monoclinic ZrO$_2$ in P2$_1$/c, Ca$_{Zr}$-H$_{i}$ associate, charge 0, spin 1/2, about C1 symmetry, nucleus: O with 1 H at 1.83 Å, 2 Zr at 2.02 to 2.09 Å and 1 Ca at 2.25 Å, 2.77 Å from the atom with the most spin by r2SCAN on HSE06 geometries (remark: this charge is never the stable one; in a test radical the isotropic part was over 25% off the all-electron value) → isotropic ¹⁷O hyperfine coupling a -4.71 MHz, axial ¹⁷O hyperfine coupling b (A∥ = a + 2b) -3.92 MHz
monoclinic HfO$_2$ in P2$_1$/c, Lu$_{Hf}$-Sc$_{Hf}$ associate, charge -1, spin 1/2, about C1 symmetry, nucleus: O with 1 Sc at 2.10 Å, 1 Hf at 2.20 Å and 1 Lu at 2.24 Å, with the most spin by PBEsol on HSE06 geometries (remark: this charge is never the stable one) → isotropic ¹⁷O hyperfine coupling a -18.8 MHz, axial ¹⁷O hyperfine coupling b (A∥ = a + 2b) -78.3 MHz, quadrupole coupling eQVzz/h of ¹⁷O -8.94 MHz, net spin on the atom (in its Voronoi cell) 0.539 electrons
ordered Hf$_{0.5}$Zr$_{0.5}$O$_2$ in Pc, Y$_{Hf}$-V$_{O}$ associate, polar orthorhombic phase, Hf and Zr in alternate (001) planes, charge 0, spin 1/2, on the O site with 2 Hf and 1 Zr at a mean 2.11 Å, about C1 symmetry, nucleus: O with 2 Hf at 2.02 to 2.21 Å and 1 Zr at 2.15 Å, 4.05 Å from the atom with the most spin by r2SCAN on HSE06 geometries (remark: in a test radical the isotropic part was over 25% off the all-electron value) → isotropic ¹⁷O hyperfine coupling a -9.62 MHz, axial ¹⁷O hyperfine coupling b (A∥ = a + 2b) -2.53 MHz
alpha-Al$_2$O$_3$, point defect Ni$_{i}$, charge +3, spin 1/2, about Ci symmetry, nucleus: O with 1 Ni at 1.85 Å and 4 Al at 1.92 to 2.20 Å, 1.85 Å from the atom with the most spin, mean of 2 alike by r2SCAN on HSE06 geometries (remark: in a test radical the isotropic part was over 25% off the all-electron value) → isotropic ¹⁷O hyperfine coupling a -10.7 MHz, axial ¹⁷O hyperfine coupling b (A∥ = a + 2b) -0.86 MHz